Calculated properties

anatase titanium(IV) oxide, substitutional Al on the Ti site, net magnetization 2 μB (q = +1), 1 μB (q = 0)
functional: DFT-r2SCAN
remark: the same atoms are lower as another defect; one charge would lose its carrier to a band; the host also self-traps holes; from an extrapolated curve; such barriers missed their lab check, and real ones can be far lower
classical h⁺ capture barrier (CCD curve crossing, q_initial = 0): 0.19 eV
Marcus-theory energy barrier to hole capture, initial charge 0: 0.20 eV

initially bare α-Al2O3(1-102), after replacing 8.2 O per nm² by S, reaction O(surface) + H2S(g) → S(surface) + H2O(g), 1.22 nm² cell
functional: rev-vdW-DF2//r2SCAN+rVV10
remark: not checked against measurements; a rebuilt layer, which a real surface needn't reach
ΔEr averaged over coverage from 0 to this value: 0.69 eV
mean energy change of the reaction on going from 6.6 nm⁻² to this coverage: 0.79 eV

O_i point defect near the interface of a-Al2O3 on a-InGa3Zn2O8, in a-InGa3Zn2O8 2.2 Å from interface 1, nearest neighbours 1 Al + 1 In + 1 Zn when q = +2, 2 Al + 1 Ga + 1 Zn when q = -2
functional: DFT-HSE06
remark: one site in one model; the defect moves or rebonds away from this site; this method missed its lab check
isotropic hyperfine coupling constant A_iso of the 17O nucleus with the most spin density, charge state +1: -48.3 MHz

chlorine-on-oxygen substitutional defect in InGaZnO4 (amorphous), O site with Ga–O = 1.86 Å, Zn–O = 1.97 Å and In–O = 2.21 Å before defect formation
functional: HISS
remark: a learned potential made the glass; not checked against measurements; one site in one model; includes a lasting rearrangement of the glass
Fermi level, counted upwards from the conduction band minimum, at which the ion takes two electrons and parts into a neutral O vacancy and a distant ion (charge +1): 0.20 eV

cubic zinc telluride (ZnTe) in F-43m, cubic, under uniaxial tension along [110], all other stress components relaxed
functional: DFT-r2SCAN
separation of the zinc–tellurium neighbours most extended by the load at 27.5% applied tensile strain: 2.969 Å
separation of the zinc–tellurium neighbours most extended by the load at 30% applied tensile strain: 3.003 Å
separation of the zinc–tellurium neighbours most extended by the load at 32.5% applied tensile strain: 3.040 Å

surface reaction Si3H8* ⟶ SiH3SiH2SiH2* + H* over Si-terminated MnP-type RhSi (011) (b < a < c) bearing 12.6 Si per nm² of precoverage, supercell area of 1.58 nm²
functional: optB88-vdW//rev-vdW-DF2
remark: the same calculation in rev-vdW-DF2 missed its lab check on clean surfaces' barriers; the search may have missed a lower arrangement of the layer; the clean surface was searched harder than the layer; it binds differently on the clean surface
ETS(covered) − ETS(clean), both relative to the gas phase: 0.55 eV

self-trapped holes (a peroxide at charge +2) in amorphous In-Ga-Zn oxide (In:Ga:Zn = 1:1:2), on atoms within a few Å of an O site at the valence band maximum (originally O–Zn 1.95 Å, O–Zn 2.02 Å, O–In 2.12 Å, O–In 2.35 Å)
functional: HISS
remark: a learned potential made the glass; not checked against measurements, and a related check on crystals missed; one site in one model
transition level ε(0/2+) measured down from the CBM: 2.08 eV
transition level ε(0/2+) measured from the VBM: 1.43 eV

(0001) surface of β-Si3N4 bearing 6.0 OH and 6.0 NH per nm², after 6.0 OH per nm² were replaced by Br, reaction OH(surface) + HBr(g) → Br(surface) + H2O(g), 1.50 nm² supercell
functional: rev-vdW-DF2//r2SCAN+rVV10
remark: not checked against measurements; the starting surface has a lower form
ΔEr averaged over coverage from 0 to this value: 0.30 eV
mean energy change of the reaction on going from 4.0 nm⁻² to this coverage: 0.29 eV

Mn substituting for Cu at the Σ5 (310)[001] symmetric tilt grain boundary in θ-CuAl2, 2.2 solutes per nm² of boundary
functional: PBEsol + Landauer transport
remark: the same calculation in r2SCAN missed its lab check on pure metals' clean boundaries; may include another fault beside the boundary; the solute hardly binds there; the solute's site lies off the boundary plane; the functionals differ widely on the added resistance; what a magnetic solute adds depends strongly on the functional; the functionals differ on the solute's moment; may not be converged
change in specific resistance relative to the clean grain boundary: 0.337 fΩ m²
ASR (area-specific resistance): 0.784 fΩ m²
mean reflection coefficient for electrons: 42.9 %
Landauer conductance per unit area: 0.5462 ×10¹⁵ S/m²

reaction Si2Cl6* → 2 SiCl3* on Co/Si-terminated CoSi(100) precovered with 20.5 Co per nm², supercell area of 1.17 nm²
functional: RPBE//rev-vdW-DF2
remark: it may split as it lands; the path may rise further; only an estimate, as no saddle converged; further bonds break past the saddle; the reactant is unbound in this method, so this means little
forward barrier Ea,fwd, referenced to the adsorbed reactant: 0.03 eV

gaseous ZnCl2(NHMe2), name: dichloro(dimethylamine)zinc
functional: binary-encounter-Bethe (BEB) theory on Hartree-Fock orbitals with an ωB97M-V threshold
remark: not checked against measurements
total electron ionization cross section at 12 eV: 0.498 Å²

α-quartz SiO2(0001) surface with 9.7 geminal OH groups per nm², etch step (*O)SiF3 + ClF3(g) → *OClF2 + SiF4(g) (ClF3 breaking the last Si-O back bond; once the site has reacted with 1 HF), cell area 1.44 nm²
functional: r2SCAN+rVV10
remark: not checked against measurements
reactant adsorption energy (negative if bound): -0.51 eV
reaction energy from separated reactants to separated products: 0.26 eV
ΔE_rxn (separated reactants → separated products, best site found): -0.39 eV
energy change on forming the adsorbed products from the separated reactants: -0.13 eV

an N dangling bond (backed by two Si) with Se in place of the N near the interface of Si2N2O on Si(001), 0.4 Å into the amorphous Si2N2O from interface 1
functional: DFT-HSE06
remark: one site in one model
net magnetic moment (spin only) in charge state 0: 0.00 Bohr magnetons
d_min of the Se atom (bond to Si, q = 0): 2.205 Å
IAO-based partial atomic charge on Se at total charge 0: -0.27 e

TaN in P-62m, Mg migration by the interstitial mechanism
functional: DFT-r2SCAN
remark: not checked against measurements; may not be converged with the cell's size
solution energy at the highest saddle point, relative to bulk Mg: 10.67 eV

F-covered ZrN(100) at a coverage of 19.1 F atoms/nm², starting from the clean surface, reaction F(g) → F(surface), 0.84 nm² supercell
functional: rev-vdW-DF2//r2SCAN+rVV10
remark: not checked against measurements; a rebuilt layer, which a real surface needn't reach; the slab may be too thin
ΔEr averaged over coverage from 0 to this value: -5.37 eV

cubic dysprosium sesquioxide (Dy2O3) in Ia-3, cubic, substitutional Br on the O site
functional: DD-RSH-CAM
distance between Br and its nearest neighbor Dy in the +1 charge state: 2.60 Å
displacement of Br from the lattice site in charge state +1: 0.49 Å
distance between Br and its nearest neighbor Dy in the 0 charge state: 2.60 Å
displacement of Br from the lattice site in charge state 0: 0.48 Å
distance between Br and its nearest neighbor Dy in the -1 charge state: 2.59 Å
displacement of Br from the lattice site in charge state -1: 0.46 Å

Au on Ti's site in amorphous Ti38B25N37, mean over sites
functional: DFT-r2SCAN
remark: not checked against measurements; a learned potential made the glass
substitutional defect formation energy (bulk Au and bulk Ti reservoirs): 4.06 eV

monoclinic gallium aluminum nitride GaAl7N8 in Cm, monoclinic, substitutional Pb on the Ga site, atomically ordered alloy
functional: r2SCAN with HSE06 band edges
remark: such peaks were too low in GaN; this method missed its lab check on levels
luminescence peak if a centre of charge 0 captures a hole radiatively: 2.62 eV

shorted metal-ferroelectric-metal structure of Pca2_1 HfO2(001) with Nb-terminated NbN(111) as top and bottom electrodes, abrupt monodomain MFM stack, ferroelectric of 8 cation layers, rs-NbN strained to its lattice, P with respect to cubic fluorite
functional: r2SCAN+rVV10
remark: not checked against measurements
normal component of the electric field within the film (negative if directed against the polarisation): 4.8 MV/cm

substitutional Si on an Al site near the amorphous Al2O3/amorphous SiO2 interface, z = 4.9 Å into a-Al2O3 (z = 0 at interface 2), bonding neighbors: 5 O
functional: DFT-r2SCAN
remark: one site in one model; the glass itself may hold the carrier; includes a wider rearrangement of the stack; not converged with the cell's size; the same calculation in HSE06 missed its lab check
thermodynamic transition level ε(+1/-1) relative to the valence band maximum of amorphous Al2O3: 3.99 eV

the reaction CH3CH2OH* → CH3CH2O* + H* on Rh(111) precovered with 1.9 (MeCp) per nm², 1.57 nm² cell
functional: harmonic transition-state theory on optB88-vdW//rev-vdW-DF2
remark: the same calculation in rev-vdW-DF2 missed its lab check on clean surfaces' barriers
200 °C forward rate constant, log10(k/s⁻¹): 7.7
300 °C forward rate constant, log10(k/s⁻¹): 8.6
400 °C forward rate constant, log10(k/s⁻¹): 9.2
base-10 logarithm of the per-site reverse rate constant in s⁻¹ at 300 °C and unit coverages: 7.3

Pt(CH3)3Cp adsorbed on Si-terminated PtSi(011) (axes b < a < c) precovered with 17.7 Pt per nm², supercell area of 1.58 nm²
functional: r2SCAN+rVV10//rev-vdW-DF2
remark: the same calculation in rev-vdW-DF2 missed its lab check on clean surfaces
formation energy (against Pt(CH3)3Cp(g)): -2.18 eV

zinc-blende CdTe in F-43m, Tc on Cd's site, net spin 4 μB at charge +1 and 5 μB at charge 0
functional: DD-r2SCAN
remark: the spin is unsure; from an extrapolated curve; such values missed their lab check
relaxation energy in charge state +1, from the equilibrium geometry of charge state 0: 0.22 eV
HR factor, q = +1, starting at the q = 0 geometry: 28

the reaction SiHCl3* → SiHCl2* + Cl* on Si-terminated tetragonal MoSi2(112) precovered with 5.6 I per nm², 1.24 nm² cell
functional: harmonic transition-state theory on optB88-vdW//rev-vdW-DF2
remark: the same calculation in rev-vdW-DF2 missed its lab check on clean surfaces' barriers; the surface itself rearranges; the layer rearranges into a higher form than its reference, and a lower one may exist; the barrier may be too high, as the path starts above the reactants' lowest state; the search may have missed a lower arrangement of the layer
base-10 logarithm of the per-site reverse rate constant in s⁻¹ at 300 °C and unit coverages: 2.9

perovskite CaTiO3 with 1 W for Ti and 1 Ca vacancy in 8 formula units, lowest arrangement found, stress-free, space group P1, pseudocubic axes a ≤ b ≤ c
functional: PBEsol on r2SCAN+rVV10 geometries
remark: not checked against measurements
⟨Z*aa⟩ of W: 8.61 e
average Born effective charge of W along the b axis: 8.38 e
mean W Born charge Z* parallel to the c axis: 8.41 e
⟨Z*aa⟩ of O: -3.10 e
average Born effective charge of O along the b axis: -3.03 e
mean O Born charge Z* parallel to the c axis: -3.08 e

praseodymium-doped tetragonal Hf0.5Zr0.5O2 (space group P42/nmc) with Pr on 18.8% of its cation sites and compensating vacancies on 4.69% of its O sites, fully relaxed, single Hf13Zr13Pr6O61 SQS
functional: DFT (LDA)
remark: not checked against measurements; the tetragonal cell is distorted, and is tetragonal only on average; nearer to cubic than to tetragonal
smallest pseudocubic lattice constant: 5.120 Å
intermediate edge length of the pseudocubic cell: 5.123 Å
longest pseudocubic lattice parameter: 5.127 Å

aqueous-phase reaction of F⁻ with SiF3-SiH2F (Si cluster model) that breaks the Si-Si bond, 3 additional explicit H₂O, etchant at 1 mol L⁻¹, associative reaction path
functional: LC-ωPBE-D3(BJ)/SMD//B3LYP-D4
remark: this method missed its lab check; no saddle was found, so a constrained structure stands in for it
Gibbs energy of activation Δ‡G for TS1 measured from the isolated reactants (formation of the Si-F bond, 25 °C): 35.9 kJ mol⁻¹
Gibbs free energy of the Si–Si-cleavage TS3 relative to the free reactants at 25 °C: 63.4 kJ mol⁻¹

attack of the HO2⁻ anion on the Si-N bond of the silicon nitride model cluster Si(NH2)F2-N(SiH3)2 in aqueous solution, cleaving it with the O-O bond of the anion preserved, 3 additional explicit H₂O, etchant at 1 mol L⁻¹, associative reaction path
functional: PBE0-D3(BJ)/SMD//B3LYP-D4
remark: this method missed its lab check; probably overstates the barrier, as another protonated group would leave first; ωB97M-V's Si-N barriers are far below those from measured etch rates
ΔG‡ at 25 °C (maximum rise in G from the reactants or any prior minimum): 49.4 kJ mol⁻¹
log10 of the Eyring rate constant per bond (s⁻¹) at 25 °C and 1 M etchant: 4.1

cubic aluminium antimonide (AlSb) in F-43m, cubic, Fe_Al at the Sb core of the 30° Shockley partial dislocation, Burgers vector 1/6⟨112⟩, line along ⟨110⟩, glide plane (111), core structure: glide set, with its core atoms paired along the line, one defect per 17.5 Å of line
functional: DFT-r2SCAN
nearest-neighbour distance of Fe in the bulk, charge state -1: 2.63 Å
Löwdin charge of Fe in the bulk, charge state -1: 0.89 e
Hirshfeld magnetic moment of Fe in the bulk in charge state -1: 3.39 Bohr magnetons

zircon-type ZrSiO4, substitutional Zn on the Si site
functional: DFT-HSE06
remark: the host's gap may be too narrow
transition level ε(2-/-) measured from the VBM: 1.46 eV
transition level ε(2-/-) measured down from the CBM: 5.00 eV

fourth transition state in the aqueous oxidation of the Ge-Si bond of GeH2F-SiH3 (a cluster model of SiGe) by HO2⁻, 3 further explicit waters, etchant at 1 mol/L, multistep oxidation; at this point: Ge-O forms and O-O breaks
functional: ωB97M-V/SMD//B3LYP-D4
Ge-Si WBO (bond to leaving group): 0.20
intrinsic atomic orbital (IAO) charge on the Ge center: 0.22 e
IAO partial charge of the leaving silicon atom: 0.93 e
Wiberg bond order of the Ge–O bond being formed: 0.06

3C-carborundum, substitutional Al on the Si site complexed with substitutional O on the C site, lowest formation energy configuration for each q
functional: DD-r2SCAN
remark: not checked against measurements
relaxation volume (charge state +1, electron reservoir at the VBM): 0.9 Å3
defect relaxation volume in charge state +1 at EF = E_CBM: 0.6 Å3
change in formation energy per unit tensile biaxial strain in the (001) plane for charge state +1 with the Fermi level at the valence band maximum: -17 meV/%
rate of change of the formation energy with uniaxial-stress tensile strain along [110], q = +1, Fermi energy at the valence band edge, lowest value over orientations: -11 meV/%
upper limit over orientations of the formation energy vs. tensile strain slope, uniaxial stress along [110], charge +1, Fermi energy at the valence band edge: -7 meV/%